Calculated properties

| Formula | Symmetry | System | experimental value | Method | Remark | Result |
|---|---|---|---|---|---|---|
| ordered Hf1.5Ti0.5CS | P-6m2 | - | - | DFT (LDA) | doubtful: it includes the strain energy of another functional's geometry | total energy with respect to the P3m1-ordered phase 1.802 meV/atom |
| SrRhNiBiSb | P4/nmm | [100]–[001] shear strain: +6.75% | - | DFT-r2SCAN | - | ⟨d_NN⟩ 2.709 Å; smallest first-neighbour distance of bismuth 2.652 Å; maximum first-shell bond length around bismuth 2.736 Å |
| tetragonal strontium zirconate | I4/mcm | - | - | GLLB-SC | - | CBM effective mass 0.76 mₑ |
| zinc-blende ZnPo | - | - | - | optB88-vdW | - | formation energy from the elements -0.26 eV per atom |
| LaTiNi2Ge2 | P-3m1 | +3% biaxial strain in the (0001) plane | - | DFT-r2SCAN | - | strain along the (0001) plane normal -2.091 % |
| Ti2Nb2IrCu | P4/mmm | - | - | r²SCAN-L | - | D(E) averaged from about 0.2 eV below to about 0.2 eV above E_F 0.938 states/eV per atom |
| Mg2GeO4 (magnesium orthogermanate) | I4/mmm | external pressure of 16 GPa | - | DFT-PBEsol | - | CBM effective mass 0.32 mₑ |
| Ru4Cu | I4/m | - | - | DFT-PBEsol | - | volume per atom 13.1 Å3/atom |
| PbSi6CGe6 | R3m | - | - | MACE-MPA-0 (machine-learned potential) | - | G_VRH 31.69 GPa; Hill-averaged Young's modulus 82.78 GPa; single-crystal elastic constant C11 117.8 GPa; single-crystal elastic constant C12 45.46 GPa; single-crystal elastic constant C13 47.51 GPa; single-crystal elastic constant C33 124.4 GPa |
| Ca2CoPt3 | C2/m | - | - | DFT (LDA) | doubtful: it includes the strain energy of another functional's geometry | formation energy from the elements -0.77 eV per atom |
| Ni2AuSn4 | R-3m | - | - | DFT-r2SCAN | - | volume per atom 19.7 Å3/atom |
| ScAgCu2F8 | I-4 | +1.2% equibiaxial strain in (001) | - | DFT-HSE06 | - | a-axis length 5.420 Å; c-axis lattice parameter 10.39 Å; mass per unit volume 4.702 g/cm³; ⟨d_NN⟩ 1.969 Å; smallest first-neighbour distance of scandium 2.097 Å; maximum first-shell bond length around scandium 2.236 Å |
| La3NbO7 | Cmcm | +0.8% uniaxial strain parallel to [010] | - | DFT-HSE06 | - | calculated lowest direct band-gap energy E_dir 4.625 eV; strain energy 0.344 meV/atom; uniaxial stress (tension positive) 1.146 GPa |
| Mn2CoPt2Ni | P4mm | - | - | DFT-HSE06 | not the ground state; doubtful: the cell isn't fully relaxed | calculated E_g 0.00 eV |
| Na2HgSnSSe3 | Cm | - | - | DFT-HSE06 | - | CBM effective mass 0.17 mₑ |
| ordered MgSn0.5Si0.5N2 | I-4 | -3% equibiaxial strain in (001) | - | DFT-r2SCAN | - | static dielectric constant κ 8.6 |
| K2In3 | I4/mmm | - | - | DFT-PBEsol | doubtful: the gap is so narrow that the bands may be crossed or inverted | calculated E_g 0.14 eV |
| Mn2Ni3 | R-3m | - | - | PBEsol+DMFT | - | long-time d-shell moment in the paramagnet (maximum over sites) 0.658 μ_B; maximum equal-time d-shell moment 2.162 μ_B; mass enhancement m*/m 1.839 |
| Mn2Cr3AlS8 | R-3m | - | - | HISS | - | calculated E_g 2.38 eV |
| HSF | P212121 | - | - | rev-vdW-DF2 | doubtful: it relaxed to a cell whose proportions differ from the given one's by over 8% | volume per atom 11.9 Å3/atom |
| Mg2NaAlTe4 | I-42m | - | - | DFT-PBEsol | - | volume per atom 33.5 Å3/atom |
| L12 VPt3 | - | - | VPt3 (phase not stated): ordered moment = 1 μB (for V, 1.7 K, atomically ordered) | PBEsol+SOC | - | D(E) averaged from about 0.2 eV below to about 0.2 eV above E_F 1.059 states/eV per atom; max. atomic spin moment m_s 1.370 μ_B; largest orbital moment magnitude on any atom 0.033 μ_B |
| ScAu4As2 | P42/mnm | - | - | HSE12s | - | D(E) averaged from about 0.4 eV below to about 0.4 eV above E_F 0.260 states/eV per atom |
| C20H8N2S4 | P21 | external pressure of 6 GPa | - | optPBE-vdW | - | hole conductivity effective mass (directional harmonic mean) 1.363 mₑ |
| Pd2Pt2Ni7 | C2/m | with the lattice vectors of Co2Pt2Ni7 | - | DFT-PBEsol | - | D(E) averaged from about 0.4 eV below to about 0.4 eV above E_F 1.449 states/eV per atom; near-E_F spin polarization -44.89 %; max. atomic spin moment m_s 0.670 μ_B |
| In3GaAl2N6 | P1 | - | - | DFT-PBEsol | doubtful | hole conductivity effective mass (directional harmonic mean) 0.318 mₑ |
| Ca2AuO2Cl | R-3m | - | - | DFT-HSE06 | - | a-axis length 3.764 Å; c-axis lattice parameter 27.96 Å; mass per unit volume 5.005 g/cm³; ⟨d_NN⟩ 2.255 Å; smallest first-neighbour distance of calcium 2.249 Å; maximum first-shell bond length around calcium 2.249 Å |
| In2B2N3P | Imm2 | - | - | DFT-r2SCAN | - | mass per unit volume 5.277 g/cm³; ⟨d_NN⟩ 1.730 Å; a-axis length 3.205 Å; b-axis length 9.412 Å; c-axis lattice parameter 6.765 Å; mean bond length between the P site and its 2 nearest neighbours 1.908 Å |
| ordered Ba0.5Sr0.5Nb2O6 | P2/m | -1.2% equibiaxial strain in (100) | - | DFT-PBEsol | - | CBM effective mass 0.89 mₑ |
| Na3CaYSe4 | P-43m | - | - | PET-OMat-S (machine-learned potential) | without LO-TO splitting | highest-frequency Γ mode without LO–TO splitting 254 1/cm |
| Fe4CoNi2 | Fmm2 | - | - | PBEsol+DMFT | - | long-time d-shell moment in the paramagnet (maximum over sites) 2.090 μ_B; maximum equal-time d-shell moment 2.492 μ_B |
| BaPdIrSi2 | I-4m2 | - | - | DFT-HSE06 | - | calculated E_g 0.00 eV |